Calculated properties

When Cu2InGaSe4 (I-4) (+4.5% shear strain between [001] and [100]) is calculated with PW91 (remark: doubtful: it includes the strain energy of another functional's geometry), the energy relative to the unstrained cell is 5.046 meV/atom.
When InAlPAs (R3m) (-0.8% isotropic strain within the (11$\bar{2}$0) plane) is calculated with LDA (remark: doubtful: it includes the strain energy of another functional's geometry), the energy relative to the unstrained cell is -5.422 meV/atom.
When ZnMg$_{5}$O$_{6}$ (C2/m) (uniaxial [100] strain of -3.6%, laterally clamped) is calculated with rigid-ion Morse (force field), the energy relative to the unstrained cell is 13.39 meV/atom and the uniaxial stress, positive in tension is -13.59 GPa.
We ran PET-OMAD-S (machine-learned potential) on Bi$_{2}$PbMg (P4/mmm) (+2.4% biaxial strain parallel to (001), zero out-of-plane strain) and found that its energy relative to the unstrained cell is 8.931 meV/atom and its mean in-plane stress, positive in tension is 1.990 GPa.
We ran PBEsol on GeSi$_{2}$O$_{6}$ (C222) (uniaxially strained by +3% along [001]) and found that its energy relative to the unstrained cell is 3.252 meV/atom and its uniaxial stress, positive in tension is 2.490 GPa.
We ran PBEsol on KNaF2 (R-3m) (+4.5% shear strain between [11-20] and [0001]) and found that its energy relative to the unstrained cell is 2.726 meV/atom and its shear stress is 1.258 GPa.
We ran PBEsol on B2 ZnNi (uniaxially strained by -1.2% along [001]) (remark: doubtful) and found that its energy relative to the unstrained cell is 0.026 meV/atom.
We ran PBE on a two-dimensional (2D) nanosheet of SnZrSe$_{4}$ (strained +6% along both in-plane axes) and found that its energy relative to the unstrained cell is 55.45 meV/atom and its mean in-plane stress, positive in tension is 2.891 N/m.
When monoclinic hafnium oxide (P2$_{1}$/c) (-4.5% biaxial strain parallel to (010), zero out-of-plane strain) is calculated with PBE (remark: doubtful), the energy relative to the unstrained cell is 57.65 meV/atom.
We ran PET-OMAD-S (machine-learned potential) on AlGa$_{2}$As$_{3}$ (Imm2) (uniaxial [010] strain of +3%, laterally clamped) and found that its energy relative to the unstrained cell is 7.296 meV/atom and its uniaxial stress, positive in tension is 3.336 GPa.
We ran PET-OMat-S+D3(BJ) (machine-learned potential) on silica (SiO$_{2}$) (P2$_{1}$3) (uniaxially strained by -1.2% along [110]) and found that its energy relative to the unstrained cell is 0.451 meV/atom and its uniaxial stress, positive in tension is -0.896 GPa.
When ordered In$_{0.75}$Ga$_{0.25}$Se (P3m1) (uniaxially strained by -1% along [11$\bar{2}$0]) is calculated with SevenNet-l3i5+D3(BJ) (machine-learned potential), the energy relative to the unstrained cell is 0.395 meV/atom and the uniaxial stress, positive in tension is -0.453 GPa.
We ran PBEsol on BiTiBaNaO6 (F-43m) (uniaxial strain ∥ [001]: +2%) and found that its energy relative to the unstrained cell is 3.886 meV/atom and its uniaxial stress, positive in tension is 4.711 GPa.
When ordered CdSe$_{0.5}$Te$_{0.5}$ (R3m) (+1% isotropic strain within the (0001) plane) is calculated with PBE+D3(BJ), the energy relative to the unstrained cell is 1.417 meV/atom and the mean in-plane stress, positive in tension is 0.703 GPa.
When PdPtCo2O4 (C2/m) (uniaxial strain ∥ [001]: +2%) is calculated with PBE (remark: doubtful), the energy relative to the unstrained cell is 3.193 meV/atom.
We ran PET-OMAD-S (machine-learned potential) on cubic tricopper arsenide (uniaxially strained by -2.25% along [001]) and found that its energy relative to the unstrained cell is 2.119 meV/atom and its uniaxial stress, positive in tension is -2.247 GPa.